According to DFT-r2SCAN, potassium on the strontium site in BiSrAs (space group #15) (1 out of 10) has a substitution energy E$_{sub}$ of 1.58 eV.
At the optB88-vdW level, tungsten on the yttrium site (17-fold site) in YSi$_{3}$ (space group #139) (1 out of 8) (remark: doubtful: it includes the strain energy of another functional's geometry) shows a substitution energy E$_{sub}$ of 3.91 eV.